Simulation summary

At the r2SCAN on HSE06 geometries level, technetium incorporated on the tin sublattice (TcSn) in tetragonal rutile tin dioxide (charge +1, spin 1, about C2h symmetry, nucleus: Sn with 6 O at 2.06 to 2.10 Å, 3.73 Å from the atom with the most spin, mean of 2 alike) (remark: the isotropic part lacks core polarization) shows an isotropic ¹¹⁹Sn hyperfine coupling constant A$_{iso}$ of -38.8 MHz and an anisotropic part (A∥ − a)/2 of the ¹¹⁹Sn hyperfine interaction of -1.84 MHz.